Simulation summary

## clean TiN (100) facet, dicarbonyl(methylcyclopentadienyl)(nitrosyl)molybdenum adsorbed on a full inhibitor layer of butanethiol (bound by BuSH → C4H9S* + ½ H2; 5.6 per nm²), less one molecule per cell,, 1.78 nm² supercell
transition-state theory on r2SCAN+rVV10 results
remark: not checked against measurements; the reference layer relaxed to a lower form; with estimated vibrations
log10(k_des/s⁻¹) for molecular desorption at 150 °C: 12.3

## short-circuited HfN(111)/Al0.67Sc0.33N(0001)/HfN(111) capacitor with a wurtzite film and Hf-terminated electrodes, 8-cation-layer film, minority cations ordered in zigzag chains, NaCl-type HfN electrodes strained to the film's lattice, monodomain, sharp interfaces
PBEsol with a finer k-mesh on r2SCAN+rVV10 geometries results
remark: the same calculation in r2SCAN+rVV10 missed its lab check; a band edge is near the Fermi level in r2SCAN+rVV10, so carriers may spill into the film; includes any change in the interface's bonding
electron barrier with polarization pointing away from the electrode minus that with it pointing toward the electrode: 0.40 eV

## beta-Si3N4, interstitial O (O_i), charge -1, spin 1/2, about Cs symmetry, nucleus: N with 3 Si at 1.73 to 1.74 Å, 2.94 Å from the atom with the most spin, mean of 2 alike
r2SCAN on HSE06 geometries results
remark: this charge is never the stable one
¹⁴N nuclear quadrupole coupling constant: -2.49 MHz
site spin magnetisation (Voronoi-cell integration): 0.000 electrons

## fcc Cu(001) capped by fcc Ir(001), stacking from bottom to top, 10:9 coincidence cell, strain ≤ 1%, close-packed rows rotated by 18° from one crystal to the next
PBEsol + SOC + Landauer transport results
remark: the same calculation in r2SCAN missed its lab check; an idealized interface
resistance-area product: 0.880 fΩ m²
mean electron reflection probability for incidence from the lower Cu: 42.9 %
mean reflection coefficient for electrons arriving from the top Ir layer: 67.7 %
specific Landauer conductance (per unit area): 0.6288 ×10¹⁵ S/m²

## gaseous SnH2I⁺, singlet, cation of: dihydridoiodotin
ωB97X-D3(BJ) results
Hirshfeld charge on Sn: 0.79 e
Hirshfeld net atomic charge on each hydrogen: 0.01 e
Hirshfeld charge on I: 0.18 e

## amorphous In-Ga-Zn oxide (In:Ga:Zn = 1:1:2), O vacancy (charge +1; the missing O was bonded to 2 In and 2 Zn; nearest metals Zn at 2.0 Å, In at 2.1 Å, In at 2.3 Å, Zn at 2.4 Å and In at 3.2 Å)
HSE06 results
remark: not checked against measurements; a learned potential made the glass
relative energy E_rel (zero at the mean of the two neighboring charge states, positive for a never-stable form): 0.93 eV

## gaseous NHtBu, name: tert-butylaminyl radical
ωB97M-V//ωB97X-D3(BJ) results
remark: not checked against measurements; spin-contaminated
ionization energy without geometry relaxation: 9.75 eV

## low-density amorphous InGaZnO4 (5.24 g/cm³), O atom (bonded to 1 In and 2 Ga; 3.89 Å from the defect) at an O vacancy (charge 0; the missing O was bonded to 2 In and 1 Zn; nearest metals In at 1.8 Å, Zn at 2.1 Å, In at 2.5 Å, Ga at 3.1 Å and Ga at 3.6 Å)
r2SCAN results
remark: not checked against measurements; a learned potential made the glass; with the core hole its sign may differ
initial-state O 1s core-level binding energy shift relative to the O average in the defect-free film: 0.13 eV
initial-state oxygen 1s core-electron binding energy minus that of the same atom without the defect: -0.07 eV

## thermal ALD of RhSi on Si-terminated MnP-type RhSi(011) (axes b < a < c) from Rh(acac)(CO)2, then SiH4, then H2, doses: 10 Pa for 2 s then 100 Pa for 10 s then 100 Pa for 10 s, with 5 s purges, acac: acetylacetonate
a mean-field microkinetic model on optB88-vdW//rev-vdW-DF2 (worse than guessing on published processes) results
remark: this model missed its lab check; growth from the precursor alone may be false; the precursor already loosens a ligand as it lands; the model has no sink for the precursor's carbon, so any that stays limits growth
lowest deposition temperature within the ALD window, scanned from 50 to 400 °C: 350 °C

## hydroxylated wurtzite ZnO(0001), with 5.6 bridging OH per nm², after replacing 1.8 OH per nm² by Br, 1.08 nm² cell
r2SCAN+rVV10 results
remark: a rebuilt layer, which a real surface needn't reach; the polar slab has an unscreened field
mean QTAIM (Bader) atomic charge in the starting surface, surface Zn subsequently bonded to 1 added Br: 1.32 e
mean atoms-in-molecules (AIM) Bader charge after the modification for surface Zn having 1 added Br in its coordination shell: 1.25 e
average initial length of the Zn–O back bonds left unbroken by the modification, for surface Zn atoms that bond to 1 added Br: 2.022 Å
avg. Zn-O back bond length, modified surface, intact bonds, surface Zn with 1 added Br: 1.992 Å

## tetragonal molybdenum boride (Mo3B2) [P4/mbm]
rev-vdW-DF2 results
remark: not checked against measurements
harmonic ΔG of formation at 200 °C: -0.404 eV per atom
harmonic ΔG of formation at 300 °C: -0.406 eV per atom
harmonic ΔG of formation at 400 °C: -0.408 eV per atom

## α-quartz SiO2 [P3221], As on Si's site next to Sn on Si's site, charge +1, atom: O with 1 As at 1.67 Å and 1 Sn at 2.00 Å, 1.7 Å from the defect
HSE06 ΔSCF on r2SCAN geometries results
remark: such values missed their lab check
ΔEB(O 1s) relative to the perfect crystal: 1.54 eV

## the hcp Ru(0001) / Ti-terminated C49 TiSi2(010) junction, listed from the bottom up, matched at 12:6 surface cells, strained by up to 1.8%, each crystal's close-packed rows turned from the last one's by 14°
PBEsol results
remark: the same calculation in r2SCAN missed its lab check; an idealized interface
work of adhesion between bottom Ru and top TiSi2: 4.27 J m-2

## aqueous half-reaction [TiO(OH)3]⁻ + 2 H2O + H⁺ + e⁻ ⇌ [Ti(OH)4(H2O)2]⁻
ωB97M-V/SMD//B3LYP-D4 with 12 explicit outer waters results
remark: the method's mean absolute error on like measurements is 0.19 V
standard electrode potential vs SHE: -0.32 V

## clean strained Si(001)-(2×1), ε∥ = −3.0%, reaction Te (adatom) + Si (top layer) → Te (top layer) + Si (adatom) (an adatom's exchange into the top layer), 2.22 nm² surface cell
transition-state theory on RPBE//r2SCAN+rVV10 results
remark: not checked against measurements
log k (base 10, s⁻¹), 400 °C: 0.7
log k (base 10, s⁻¹), 600 °C: 3.5
log k (base 10, s⁻¹), 800 °C: 5.3
log k (base 10, s⁻¹), 1000 °C: 6.5

## monoclinic HfO2 [P21/c], Br substituting for O (Br_O), oxygen site having 3 hafnium neighbours, mean distance 2.08 Å, excess of spin-up over spin-down worth 1 μB at charge +2 and 0 μB at charge +1
HISS results
remark: it has rearranged away from the named sites; one charge is never the lowest (negative U); such values missed their lab check
photon energy of vertical emission on electron capture at charge +2, if radiative: 3.95 eV

## the aqueous cleavage of the Ge-O bond of Ge(OH)3-OGeH3 (a cluster model of GeO2) by water, 3 further explicit waters, in pure water, associative path
ωB97M-V/C-PCM//B3LYP-D4 results
remark: this method missed its lab check
activation free energy at 25 °C (largest rise from the reactants or any earlier minimum): 70.1 kJ/mol
log10 of the per-bond transition state theory rate in s⁻¹ at 25 °C in pure H2O: 0.5

## a shorted capacitor of polar (Pca21) HfO2 (111) between Ru(0001) electrodes, 6 cation planes thick, hcp Ru strained to fit the film, abrupt single-domain model, polarization counted from cubic fluorite, polarized from bottom to top, with one O vacancy just above cation plane 1 from the bottom (by its place in the cubic fluorite), on a site that is fourfold in the bulk, one per 45 Å², neutral cell
LDA on r2SCAN+rVV10 geometries results
remark: not checked against measurements
uncorrected E_vac relative to O2 at 0 K: 5.08 eV

## regular network In-O bond near the interface of a-InGaZn4O7 with an a-Al2O3 overlayer, 2.0 Å into the amorphous InGaZn4O7 from interface 2, total charge 0, reaction: In-O + H2O → In-OH + H-O
HISS results
remark: one path at one site in one model; more than one step, with one saddle converged; not checked against measurements
energy of the transition state with respect to the neutral site plus free H2O: 0.88 eV

## amorphous indium-gallium oxide (1:1 In:Ga), O atom (bonded to 2 In and 1 Ga; 2.88 Å from the defect) at interstitial H (charge -1; as H on metal; nearest metals In at 1.8 Å, Ga at 2.7 Å, In at 2.8 Å, Ga at 2.9 Å and Ga at 3.1 Å)
LAK on r2SCAN geometries results
remark: such values missed their lab check; a learned potential made the glass; usually not the lowest form at this charge
electric quadrupole coupling constant C_Q of the O-17 nucleus: 5.30 MHz

## NEt3 adsorbed on W(110), with half a layer of O in threefold hollows (2×1), molecularly adsorbed at 0.88 per nm²
vdW-DF2 results
remark: not checked against measurements
adsorbate binding energy Eb (more negative = stronger binding): -0.65 eV

## dissociation of adsorbed MoBr into adsorbed Mo and Br on Mo(321)
r2SCAN+rVV10//rev-vdW-DF2 results
remark: this method puts whole depositions too far uphill
reaction energy with each species adsorbed separately: 0.02 eV

## N_O defect in a-In-Ga-O (In/Ga = 1/2), O site originally coordinated by three Ga (1.93, 1.95, 1.97 Å) and one In (2.15 Å), EF at the CBM, referenced to ½N2 and ½O2
HSE06 results
remark: a learned potential made the glass; not checked against measurements, and a related check on crystals missed; a single hole may be bound too weakly; one site in one model; may include the glass's own relaxation; includes a lasting rearrangement of the glass
formation energy at charge 0: 4.66 eV

## Re2C [P63/mmc]
LAK results
remark: not checked against measurements
ballistic-limit conductance per cross-sectional area, current crossing the (0001) plane: 0.886 ×10¹⁵ S/m²
ballistic-limit conductance per cross-sectional area, current crossing the (10-10) plane: 0.497 ×10¹⁵ S/m²
ballistic-limit conductance per cross-sectional area, current crossing the (11-20) plane: 0.495 ×10¹⁵ S/m²
ballistic-limit conductance per cross-sectional area, current crossing the (10-11) plane: 0.556 ×10¹⁵ S/m²
ballistic conductance per area, mean over all planes: 0.671 ×10¹⁵ S/m²

## m-ZrO2, Rh substituting for Zr (Rh_Zr), total magnetic moment 1 μB for q = -2 and 0 μB for q = -3
DD-r2SCAN results
remark: one charge is never the lowest (negative U); the host also self-traps holes; such values missed their lab check
vertical PL energy, valence band hole captured by the defect at q = -3: 3.57 eV
vertical valence-band-to-defect transition energy, initial charge -2: 5.42 eV

## amorphous indium-gallium oxide (1:5 In:Ga), Ga atom (bonded to 4 O; 3.49 Å from the defect) at interstitial H (charge -1; as H on metal; nearest metals Ga at 1.7 Å, In at 2.0 Å, Ga at 3.1 Å, Ga at 3.2 Å and Ga at 3.2 Å)
HSE06 on r2SCAN geometries results
remark: such values missed their lab check; a learned potential made the glass; usually not the lowest form at this charge; includes a lasting rearrangement of the glass
C_Q(⁷¹Ga): 28.6 MHz

## amorphous WO3 with 4.1 OH per nm² (a model of tungsten's native oxide), reaction MoCl5 → MoCl4* + Cl* at a full inhibitor layer of bis(dimethylamino)dimethylsilane (bound by SiMe2(NMe2)2 + 2 H* → SiC4H13N* + C2H7N; 2.0 per nm²), 1.46 nm² cell
HSE06-D3(BJ)//r2SCAN+rVV10 results
remark: not checked against measurements; from a constrained structure, not a true saddle; one patch of a glass that a learned potential made; the reference layer relaxed to a lower form
activation barrier from the adsorbed state: 0.40 eV

## Si(100)-2×1 with the dangling bond of every dimer atom saturated by one H, etch step (*Si)2(*SiH)CH + HCl(g) → (*Si)(*SiH)CH2 + *SiCl (HCl breaking the C-Si back bond; C in place of the reacting Si atom), 1.18 nm² surface cell
transition-state theory on r2SCAN+rVV10 results
remark: this method missed its lab check on barriers
log₁₀[r(1 Torr, 25 °C)/s⁻¹] for reaction from the gas phase (r per free site): -14.7
log₁₀[r(1 Torr, 250 °C)/s⁻¹] for reaction from the gas phase (r per free site): -7.1
log₁₀[r(1 Torr, 600 °C)/s⁻¹] for reaction from the gas phase (r per free site): -3.0
common logarithm of the rate coefficient in s⁻¹ for crossing the barrier from the adsorbed state at 25 °C: -8.8
common logarithm of the rate coefficient in s⁻¹ for crossing the barrier from the adsorbed state at 250 °C: 0.1

## the gas-phase dissociative electron attachment e⁻ + Rh(OH)3 → Rh(OH)2⁻ + OH
PBE0-D3(BJ)//ωB97X-D3(BJ) results
remark: not checked against measurements
thermochemical threshold at 0 K: 0.81 eV

## ion-pair production in the gas phase (e + SiOBr → SiBr⁺ + O⁻ + e)
PBE0-D3(BJ)//ωB97X-D3(BJ) results
remark: not checked against measurements
thermochemical threshold at 0 K: 11.52 eV

## gaseous WO(NMe2), name: (dimethylamido)oxotungsten
ωB97X-D3(BJ) results
internuclear separation R(W–O): 1.701 Å
internuclear separation R(W–N): 1.949 Å
N–W–O valence angle: 134 deg

## Al(110) slab, initially bare, with S surface coverage of 2.2 atoms per square nanometre, reaction S(g) → S(surface), 0.90 nm² surface cell
r2SCAN+rVV10 results
remark: this method missed its lab check
average reaction energy from zero to this coverage: -5.03 eV